Q: What does r2SCAN+rVV10 give for a gain peak (mostly the Si-H stretch of SiH bonded to Ge and two Si) in the infrared difference spectrum (after less before, reacting groups only, field normal to the surface, 20 cm-1 line width) of the step Si2H6(g) → Si2H5* + H* (at the two atoms of one dimer (bare Si and bare Ge)) on otherwise H-passivated Si(001)-(2×1) surface (2.4 nm² supercell) (remark: the product may have lower forms)?
A: The harmonic normal-mode frequency is 2156 cm⁻¹.